{"compound": "AgAuBr6Rb8", "space_group": "Immm", "method": "r2SCAN", "calculated Eg^dir [eV]": 2.595}
{"compound": "Ga2InPt8Ti2Zn3", "space_group": "I4/mmm", "method": "r2SCAN", "density of states N(E) averaged over approximately EF ± 0.4 eV [states/eV per atom]": 0.340}
{"compound": "Nb2PdSe4", "space_group": "C2/m", "method": "HISS", "density of states N(E) averaged over approximately EF ± 0.2 eV [states/eV per atom]": 0.224}
{"compound": "PbTe2Zn", "space_group": "R3m", "method": "HSE06+D3", "unit-cell parameter a [angstrom]": 4.350, "lattice constant c [angstrom]": 25.73, "calculated density [g/cm^3]": 6.235, "average nearest-neighbor distance ⟨dNN⟩ [angstrom]": 2.772, "shortest Zn nearest-neighbour distance [angstrom]": 2.575, "first-shell Zn bond distance (max.) [angstrom]": 2.960}